Computed values

a (110) superlattice of perovskite SrTiO3 and CaTiO3, 1 and 1 cation planes in turn, stress-free by LDA (remark: not checked against measurements) => energy relative to 0.5 perovskite SrTiO3 + 0.5 perovskite CaTiO3 45.7 meV per formula unit